{"formula": "chalcopyrite ZnSnP2", "sg": "#122", "case": "substitutional hafnium impurity at the zinc site, 1 in every 8 substituted", "xc": "r2SCAN+D3(BJ)-ATM", "remark": "doubtful: the moment doesn't fit the electron count, so bands are partly filled on this k-mesh", "net μ_spin per cell [μ_B]": 0.603, "largest single-site spin moment (m_max) [μ_B]": 0.156}
{"formula": "MnTeMoO6", "case": "neutral Mn vacancy in a sheet, 36-atom cell", "xc": "GGA-PBEsol", "net μ_spin per cell [μ_B]": 13, "largest single-site spin moment (m_max) [μ_B]": 3.889}
{"formula": "Ga6P3AsSb2", "sg": "P3m1", "case": "neutral Sb vacancy (site 2 of 2), 36-atom cell", "xc": "r²SCAN", "remark": "doubtful: two programs disagree under PBEsol", "net μ_spin per cell [μ_B]": 0.369}
{"formula": "SnI2", "sg": "#12", "case": "substitutional tellurium impurity at the iodine site (site 2 of 3), 1 in every 18 substituted", "xc": "rVV10", "remark": "doubtful: the moment doesn't fit the electron count, so bands are partly filled on this k-mesh", "net μ_spin per cell [μ_B]": 0.750, "largest single-site spin moment (m_max) [μ_B]": 0.257}
{"formula": "Mg3BN3", "sg": "#123", "case": "neutral vacancy on the magnesium sublattice (4-fold site), 56-site supercell", "xc": "LDA", "remark": "doubtful: the moment doesn't fit the electron count, so bands are partly filled on this k-mesh", "net μ_spin per cell [μ_B]": 1.572, "largest single-site spin moment (m_max) [μ_B]": 0.178}
{"formula": "Na2FeBr4", "sg": "#65", "case": "substitutional chlorine impurity at the bromine site (5-fold site), dopant: Cl, 12.5%", "xc": "HSE", "net μ_spin per cell [μ_B]": 8, "largest single-site spin moment (m_max) [μ_B]": 3.718}
{"formula": "GdNbO4", "sg": "C2/c", "case": "Cu substituting for Nb, 25% Cu", "xc": "GGA-PBEsol", "net μ_spin per cell [μ_B]": 26, "largest single-site spin moment (m_max) [μ_B]": 6.846}
{"formula": "Sr2YAsO6", "sg": "R-3", "case": "Si substituting for As, 1 in 4", "xc": "r2SCAN+D3(BJ)-ATM", "net μ_spin per cell [μ_B]": 1, "largest single-site spin moment (m_max) [μ_B]": 0.117}
{"formula": "chalcopyrite MgSiP2", "sg": "#122", "case": "substitutional bismuth impurity at the silicon site, 1 in every 10 substituted", "xc": "WC", "net μ_spin per cell [μ_B]": 0.963, "largest single-site spin moment (m_max) [μ_B]": 0.138}
{"formula": "Al7P2As5", "sg": "#119", "case": "neutral vacancy on the aluminum sublattice (site 1 of 4), 70-site supercell", "xc": "r2SCAN+D4", "net μ_spin per cell [μ_B]": 3, "largest single-site spin moment (m_max) [μ_B]": 0.323}
{"formula": "KCu2NbSe4", "sg": "#6", "case": "substitutional nickel impurity at the copper site (site 2 of 2), 1 in every 8 substituted", "xc": "r²SCAN", "net μ_spin per cell [μ_B]": 1, "largest single-site spin moment (m_max) [μ_B]": 0.820}
{"formula": "Sr3CaHf4O12", "sg": "#6", "case": "substitutional lutetium impurity at the hafnium site (site 2 of 2), 1 in every 8 substituted", "xc": "GGA-PBEsol", "remark": "doubtful: the moment doesn't fit the electron count, so bands are partly filled on this k-mesh", "net μ_spin per cell [μ_B]": 0.738, "largest single-site spin moment (m_max) [μ_B]": 0.098}
{"formula": "AgCu2PSe4", "sg": "I-42m", "case": "Co substituting for Cu, 1 in 8", "xc": "PBEsol+SOC", "net μ_spin per cell [μ_B]": 2.073, "largest single-site spin moment (m_max) [μ_B]": 1.704, "maximum on-site orbital magnetic moment (absolute value) [μ_B]": 0.319}
{"formula": "Zn4O3S", "sg": "#121", "case": "substitutional arsenic impurity at the sulfur site, 1 in every 4 substituted", "xc": "MS-B86bl", "remark": "doubtful", "net μ_spin per cell [μ_B]": 0.333, "largest single-site spin moment (m_max) [μ_B]": 0.097}
{"formula": "Cs2ZrI3Cl3", "sg": "#42", "case": "substitutional tellurium impurity at the chlorine site (site 2 of 2), dopant: Te, 16.7%", "xc": "r2SCAN+SOC", "net μ_spin per cell [μ_B]": 0.964, "largest single-site spin moment (m_max) [μ_B]": 0.421, "maximum on-site orbital magnetic moment (absolute value) [μ_B]": 0.104}
{"formula": "cubic Laves phase YbRh2", "case": "neutral vacancy on the ytterbium sublattice, 24-site supercell", "xc": "HSEsol", "remark": "doubtful", "net μ_spin per cell [μ_B]": 3.99}
{"formula": "InGa5N3As3", "sg": "P3m1", "case": "C substituting for N (site 1 of 3), 1 in 12", "xc": "LDA", "remark": "doubtful", "net μ_spin per cell [μ_B]": 0.972}
{"formula": "PbC2N2S2", "sg": "#15", "case": "neutral vacancy on the carbon sublattice, 28-site supercell", "xc": "r²SCAN", "net μ_spin per cell [μ_B]": 2, "largest single-site spin moment (m_max) [μ_B]": 0.573}
{"formula": "Ag2MnSnS4", "sg": "#82", "case": "substitutional bismuth impurity at the tin site, 1 in every 4 substituted", "xc": "optPBE-vdW", "remark": "doubtful: the moment doesn't fit the electron count, so bands are partly filled on this k-mesh", "net μ_spin per cell [μ_B]": 0.561, "largest single-site spin moment (m_max) [μ_B]": 4.126}
{"formula": "InTeH", "sg": "#1", "case": "substitutional zirconium impurity at the indium site (site 2 of 2), 1 in every 8 substituted", "xc": "LDA", "remark": "doubtful: the moment doesn't fit the electron count, so bands are partly filled on this k-mesh", "net μ_spin per cell [μ_B]": 0.809, "largest single-site spin moment (m_max) [μ_B]": 0.625}
{"formula": "MgInBr3", "sg": "#62", "case": "substitutional tellurium impurity at the bromine site (1-fold site), dopant: Te, 4.17%", "xc": "WC", "net μ_spin per cell [μ_B]": 1, "largest single-site spin moment (m_max) [μ_B]": 0.431}
{"formula": "Ta3TeI7", "sg": "#186", "case": "substitutional selenium impurity at the iodine site (site 2 of 3), 1 in every 28 substituted", "xc": "r2SCAN+D3(BJ)", "net μ_spin per cell [μ_B]": 1, "largest single-site spin moment (m_max) [μ_B]": 0.273}
{"formula": "HfSn4S3Se7", "sg": "#156", "case": "substitutional iron impurity at the tin site (site 3 of 4), 1 in every 12 substituted", "xc": "rVV10", "remark": "doubtful: the moment doesn't fit the electron count, so bands are partly filled on this k-mesh", "net μ_spin per cell [μ_B]": 1.254, "largest single-site spin moment (m_max) [μ_B]": 1.590}
{"formula": "Hg7STe6", "sg": "I-4m2", "case": "neutral Hg-on-Te antisite (site 3 of 3), 28-atom cell", "xc": "SCAN+rVV10", "remark": "doubtful: the moment doesn't fit the electron count, so bands are partly filled on this k-mesh", "net μ_spin per cell [μ_B]": 0.884, "largest single-site spin moment (m_max) [μ_B]": 0.043}